ruthenium telluride Ru$_3$Te$_8$ [R$\bar{3}$], neutral Ru$_{Te}$ (3-fold site), 33-atom cell, Ru-rich growth conditions
functional: HSE06
remark: doubtful: it includes the strain energy of another functional's geometry
ΔE$_f$: 2.99 eV

Zr-Ti-Sn compound Zr$_2$TiSn [P4/mmm], neutral V$_{Ti}$, 32-atom supercell, referenced to the pure elements
functional: rMS-RPBEl
remark: doubtful: it includes the strain energy of another functional's geometry
ΔE$_f$: 1.38 eV

Al$_5$PAs$_2$Sb$_2$ [R3m], neutral V$_{Al}$ (site 4 of 5), 70-atom supercell, referenced to the pure elements
functional: r2SCAN
remark: doubtful
ΔE$_f$: 3.85 eV

Zr$_4$InC$_2$Se [P$\bar{6}$m2], neutral V$_{Zr}$ (site 1 of 2), 32-atom supercell, referenced to the pure elements
functional: PBEsol
ΔE$_f$: 5.00 eV

Sc-Cu-Al compound ScCu$_9$Al$_2$ [C2/m], neutral O$_{i}$, 36-atom supercell, referenced to the pure elements
functional: BEEF-vdW
remark: doubtful: it includes the strain energy of another functional's geometry
ΔE$_f$: -3.08 eV

TiW [Pmmn], neutral W vacancy (next to 4 Ti and 4 W), 32-atom cell, Ti-rich
functional: r2SCAN+D3(BJ)
remark: doubtful: it includes the strain energy of another functional's geometry
ΔE$_f$: 2.78 eV

Ti13Co2 [P-1], neutral Ti vacancy (site 2 of 7), 30-atom cell, Ti-rich
functional: PET-MAD-S 1.6 (machine-learned potential)
ΔE$_f$: 1.27 eV

indium gallium aluminum phosphide In$_3$GaAl$_2$P$_6$ [Pm], neutral V$_{P}$ (site 2 of 6), 24-atom supercell, referenced to the pure elements
functional: HSE06
remark: doubtful: it includes the strain energy of another functional's geometry
ΔE$_f$: 3.16 eV

Zr-Pt-Zn compound ZrPt$_6$Zn$_5$ [C2/m], neutral V$_{Zn}$ (site 1 of 3), 36-atom supercell, referenced to the pure elements
functional: HSE06
remark: doubtful: it includes the strain energy of another functional's geometry
ΔE$_f$: 1.57 eV

InSbSe$_3$, neutral V$_{Sb}$ in a sheet, 35-atom supercell, referenced to the pure elements
functional: TM
remark: doubtful: it includes the strain energy of another functional's geometry
ΔE$_f$: 1.88 eV

Au-Zn-Sn compound Au$_2$Zn$_3$Sn$_2$ [P6$_3$/mmc], neutral Au$_{i}$, 42-atom supercell, referenced to the pure elements
functional: r2SCAN
remark: doubtful: a label or description may not fit the structure that was computed
ΔE$_f$: 0.80 eV

hafnium tantalum boride HfTaB$_4$ [P6/mmm], neutral Ta$_{Hf}$, 54-atom supercell, referenced to the pure elements
functional: HSE06
remark: doubtful: it includes the strain energy of another functional's geometry
ΔE$_f$: 1.24 eV

Cs$_5$AuO$_2$Se [P4/mmm], neutral V$_{Se}$, 36-atom supercell, referenced to the pure elements
functional: PBEsol
ΔE$_f$: 3.60 eV

lanthanum rhodium palladium silicide LaRhPdSi$_2$ [I$\bar{4}$m2], neutral V$_{Pd}$, 25-atom supercell, referenced to the pure elements
functional: r2SCAN+SOC
remark: doubtful: it includes the strain energy of another functional's geometry
ΔE$_f$: 2.06 eV

Nb4MoCN4 [P3m1, #156], neutral carbon vacancy (VC), 40-atom supercell, elemental reference states
functional: HSE06
remark: doubtful: it includes the strain energy of another functional's geometry
ΔE$_f$: 3.17 eV

Co-Al compound Co$_2$Al$_3$ [I4/mmm], neutral V$_{Co}$, 25-atom cell, Al-rich growth conditions
functional: HSE06
remark: doubtful: it includes the strain energy of another functional's geometry
ΔE$_f$: 0.64 eV

Mg-Pd-In compound Mg$_{12}$PdIn$_3$ [P4/mmm], neutral Pd$_{In}$ (site 2 of 2), 32-atom supercell, referenced to the pure elements
functional: rMS-RPBEl
remark: doubtful: it includes the strain energy of another functional's geometry
ΔE$_f$: -0.90 eV

Mg-Ti-Rh-Zn compound MgTiRh$_4$Zn$_2$ [P4/mmm], neutral Rh$_{Mg}$, 32-atom supercell, referenced to the pure elements
functional: GAM
remark: doubtful: it includes the strain energy of another functional's geometry
ΔE$_f$: 1.53 eV

tin germanide SnGe$_{13}$ [R3m], neutral V$_{Ge}$ (site 13 of 13), 42-atom cell, Sn-rich growth conditions
functional: LDA
remark: doubtful: it includes the strain energy of another functional's geometry
ΔE$_f$: 1.17 eV

scandium hafnium silicide ScHf$_5$Si$_4$ [P4/m], neutral V$_{Hf}$ (6-fold site), 40-atom supercell, referenced to the pure elements
functional: mBEEF
remark: doubtful: it includes the strain energy of another functional's geometry
ΔE$_f$: 3.50 eV

In2PAs [Cm], neutral As-on-In antisite (site 2 of 4), 32-atom cell, from the pure elements
functional: HSE06
ΔE$_f$: 2.20 eV

sodium aluminum lead oxide NaAlPb$_2$O$_6$ [R3], neutral Na$_{Al}$, 40-atom supercell, referenced to the pure elements
functional: PET-OMat-S+D3(BJ) (machine-learned potential)
ΔE$_f$: 7.85 eV

strontium lead hafnium oxide SrPbHf$_2$O$_6$ [Imm2], neutral V$_{O}$ (site 1 of 3), 30-atom supercell, referenced to the pure elements
functional: SCAN
remark: doubtful: it includes the strain energy of another functional's geometry
ΔE$_f$: 6.41 eV

La$_8$Bi$_3$Te$_4$Se [R$\bar{3}$m], neutral Se$_{Te}$ (site 1 of 2), 32-atom supercell, referenced to the pure elements
functional: HSE06
remark: doubtful: it includes the strain energy of another functional's geometry
ΔE$_f$: -0.24 eV

Ga$_6$Al$_2$AsSb$_7$ [P3m1], neutral V$_{Al}$ (site 2 of 2), 48-atom supercell, referenced to the pure elements
functional: SevenNet-l3i5 (machine-learned potential)
ΔE$_f$: 1.47 eV

yttrium zirconium nitride YZr$_3$N$_4$ [Cmmm], neutral V$_{Zr}$ (site 1 of 2), 32-atom supercell, referenced to the pure elements
functional: r2SCAN
remark: doubtful
ΔE$_f$: 3.96 eV

Ga4Al3As7 [R3], neutral Al-on-Ga antisite (site 2 of 2), 42-atom cell, from the pure elements
functional: PET-OMat-S (machine-learned potential)
ΔE$_f$: -0.30 eV

Ca-Ag-Zn compound Ca$_3$Ag$_2$Zn$_7$ [C2/m], neutral Ca$_{Ag}$, 36-atom supercell, referenced to the pure elements
functional: r2SCAN
ΔE$_f$: 0.65 eV

Mg-Pd-Au compound MgPd$_2$Au$_5$ [Pbam], neutral Au$_{Pd}$, 32-atom supercell, referenced to the pure elements
functional: r2SCAN
ΔE$_f$: 0.40 eV

InAl$_5$P$_2$As$_4$ [P1], neutral Al$_{As}$ (site 1 of 4), 24-atom supercell, referenced to the pure elements
functional: r2SCAN+D3(BJ)-ATM
ΔE$_f$: 4.10 eV

Ti$_3$Rh$_2$NiGaAl$_2$ [Amm2], neutral Ni$_{Ti}$ (site 2 of 2), 27-atom supercell, referenced to the pure elements
functional: r2SCAN+rVV10
ΔE$_f$: 1.81 eV

In$_2$Ga$_2$P$_3$Sb [P1], neutral V$_{P}$ (next to 3 Ga and 1 In), 32-atom supercell, referenced to the pure elements
functional: HSE06
ΔE$_f$: 3.51 eV